HSE06 on r²SCAN geometries predicts that an O atom (bonded to 3 In; 3.21 Å from the defect) at an O vacancy holding one H (charge -1; as H on metal; the missing O was bonded to 1 In and 3 Ga; nearest metals Ga at 2.0 Å, Ga at 2.2 Å, Ga at 2.5 Å, In at 2.5 Å and In at 2.9 Å) in amorphous InGaZnO4 (remark: such values missed their lab check; a learned potential made the glass; metals trap two of the electrons, and in HSE06 such forms are almost never as stable as charge +1) has a ¹⁷O quadrupolar coupling constant C_Q of 6.21 MHz.
HSE06 on r²SCAN geometries gives an O atom (bonded to 1 In, 1 Ga and 2 Zn; 3.08 Å from the defect) at interstitial H (charge -1; as a hydroxyl; nearest metals Zn at 2.4 Å, Zn at 2.7 Å, In at 2.7 Å, In at 2.7 Å and In at 2.8 Å) in amorphous In-Ga-Zn oxide (In:Ga:Zn = 1:3:6) (remark: such values missed their lab check; a learned potential made the glass; metals trap two of the electrons, and in HSE06 such forms are almost never as stable as charge +1; includes a lasting rearrangement of the glass) a ¹⁷O quadrupolar coupling constant C_Q of -2.10 MHz.
LAK on r²SCAN geometries predicts that an O atom (bonded to 2 In and 2 Zn; 2.66 Å from the defect) at an O vacancy holding one H (charge +1; as H on metal; the missing O was bonded to 3 In and 1 Zn; nearest metals Zn at 1.9 Å, In at 2.2 Å, In at 2.4 Å, In at 2.6 Å and In at 3.5 Å) in amorphous In-Ga-Zn-O (In:Ga:Zn = 2:1:1) (remark: such values missed their lab check; a learned potential made the glass) has a ¹⁷O quadrupolar coupling constant C_Q of -1.10 MHz.
r²SCAN predicts that an O atom (bonded to 2 In and 2 Zn at 1.97 to 2.30 Å) in amorphous ternary oxide containing indium and zinc in a mole ratio of 2 to 1 (quenched sample no. 2, free of defects) (remark: such values missed their lab check; a learned potential made the glass) has a ¹⁷O quadrupolar coupling constant C_Q of 2.42 MHz and an electric-field-gradient (EFG) asymmetry η of 0.38.